## tin sesquiselenide (R-3m), sheet, 3-layer slab
LDA (VWN) results
N(E) within ~0.2 eV of E<sub>F</sub>: 0.439 states/eV per atom

## SrW<sub>2</sub>O<sub>6</sub> (010) (C2/m), 13.2-Å-thick slab
DFT (r2SCAN) results
surface energy σ: 1.01 J/m^2

## MgAg<sub>3</sub>ZnGa (001) (P2<sub>1</sub>/m), 8.9-Å-thick slab
hybrid DFT (HSE06) results
remark: doubtful: it includes the strain energy of another functional's geometry
surface energy σ: 0.64 J/m^2

## Ba2IrO4 (I4/mmm), In substituting for Ir, 1 in 5
hybrid DFT (HSE06) results
N(E) within ~0.4 eV of E<sub>F</sub>: 0.239 states/eV per atom

## Ba<sub>3</sub>MgY<sub>3</sub>Se<sub>8</sub> (R-3m), bromine at the selenium position (Br<sub>Se</sub>) (6-fold site), 1-in-16 replacement
OFR2 results
N(E) within ~0.4 eV of E<sub>F</sub>: 0.253 states/eV per atom

## SnSiS<sub>2</sub>Se<sub>2</sub> (P1)
SCAN results
m<sub>h</sub>* (harmonic average over directions): 0.561 m0

## Hf3Pd5 (P4/mmm), (110) surface, 4.8 Å film
WC results
remark: doubtful: it includes the strain energy of another functional's geometry
surface energy σ: 1.81 J/m^2

## Hf<sub>2</sub>Zr<sub>3</sub>C<sub>2</sub>N<sub>3</sub> (110) (I4/mmm), 9.2-Å-thick slab
rev-vdW-DF2 results
E<sub>vac</sub> − E<sub>F</sub>: 3.03 eV

## WCrO<sub>4</sub> (010) (Cmmm), 13.4-Å-thick slab
HSE03 results
remark: not the ground state
maximum local spin moment: 2.710 μB

## Mg2AlIn3Te8 (C2)
WC results
remark: doubtful: it includes the strain energy of another functional's geometry
ΔH<sub>f</sub>: -0.43 eV per atom

## Ba<sub>5</sub>Cr<sub>5</sub>O<sub>14</sub> (P-3m1), tantalum at the chromium position (Ta<sub>Cr</sub>) (site 3 of 3), 1-in-5 replacement
HSE12 results
remark: not the ground state; doubtful: the run may have ended in a false, metastable or unconverged electronic or spin state
theoretical largest energy gap near the Fermi level: 3.286 eV
theoretical occupied-unoccupied gap: 3.286 eV
total magnetic moment per cell: 9 μB

## TiIrCoGe (I-4m2), neutral germanium antisite on the cobalt site (Ge<sub>Co</sub>), 32-atom supercell, referenced to the pure elements
PET-OMat-S (machine-learned potential) results
E<sub>f</sub>: 1.91 eV

## YCo<sub>2</sub>Ge<sub>2</sub> (Cmme), zinc at the cobalt position (Zn<sub>Co</sub>) (5-fold site), 1-in-12 replacement
DFT (PBEsol) results
ΔE<sub>sub</sub>: 0.40 eV

## skutterudite BaPt<sub>4</sub>Ge<sub>12</sub>, zinc at the platinum position (Zn<sub>Pt</sub>), 1-in-8 replacement
rev-vdW-DF2 results
N(E) within ~0.4 eV of E<sub>F</sub>: 0.480 states/eV per atom

## CrCo<sub>5</sub> (100) (C2/m), 7.3-Å-thick slab
PBEsol+DMFT results
theoretical VBM–CBM gap: 0.00 eV

## HgZn4S3Te2 (Cm)
DFT (PBEsol) results
v<sub>t</sub> (polycrystal): 2.111 km/s
θ<sub>D</sub> from elastic constants: 245.7 K

## Ru3Ir2Co (P-3m1), (10-10) surface, 4.6 Å film
BEEF-vdW results
N(E) within ~0.2 eV of E<sub>F</sub>: 1.598 states/eV per atom
degree of spin polarisation around E<sub>F</sub>: 5.20 %
maximum local spin moment: 1.647 μB

## CsH<sub>2</sub>I (Pmmn)
r2SCAN+rVV10 results
volume per atom: 30.2 Å^3/atom

## YRuIrSi<sub>2</sub> (I-4m2)
DFT (r2SCAN) results
ΔH<sub>f</sub>: -1.12 eV per atom

## Mg<sub>2</sub>LaPt<sub>2</sub> (I4/mmm)
DFT (PBEsol) results
ΔH<sub>f</sub>: -0.84 eV per atom

## Sn<sub>2</sub>PtS<sub>4</sub>Se<sub>2</sub>, neutral vacant sulfur site (Va<sub>S</sub>) (site 2 of 4) in a sheet, 27-atom host supercell
DFT (r2SCAN) results
remark: doubtful
ionization energy: 5.57 eV

## Ti<sub>2</sub>CAs (P6<sub>3</sub>/mmc)
LAK results
ΔH<sub>f</sub>: -0.90 eV per atom

## AgInS<sub>2</sub>O<sub>8</sub> (C2/m)
MACE-MPA-0 (machine-learned potential) results
θ<sub>D</sub> from elastic constants: 287.5 K

## Y<sub>3</sub>SeS<sub>2</sub> (P-3m1), neutral nitrogen in an interstitial position (N<sub>i</sub>), 24-atom supercell, referenced to the pure elements
MS-B86bl results
remark: doubtful: it includes the strain energy of another functional's geometry
E<sub>f</sub>: -0.51 eV